DFT results

near-interface H interstitial in the o-HfO$_{2}$(100)/a-SiO$_{2}$ stack, 6.4 Å into the amorphous SiO2 from interface 1, bonded to 1 O at charge +1, bonded to 1 Si at charge -1
functional: HISS
remark: one site in one model; shallow levels aren't counted; its depth differs with its charge
thermodynamically stable charge state at E$_{F}$ = E$_{VBM}$ of orthorhombic HfO$_{2}$: 1 e
lowest-energy charge state with the Fermi level at the conduction-band minimum of orthorhombic HfO$_{2}$: -1 e